Computed values

monoclinic ordered Hf₀.₅Zr₀.₅Br₄ in P2 by r²SCAN+D3(BJ) => energy of mixing from ZrBr4 and HfBr4 in the P2/c structure -0.087 meV/atom